DFT results

We ran spin-polarised G0W0 from HSE06 (with PBE+U's spin-orbit coupling added) on FeO (I4/mmm) and found that its energy separation between spin-up and spin-down conduction band minima from one-shot GW on HSE06 with spin-orbit interaction is 0.00 eV, its HSE06+G0W0 band gap with spin-orbit coupling is 2.40 eV and its onset of unoccupied d states measured from E_C (G0W0+SOC, HSE06 starting point) is 1.16 eV.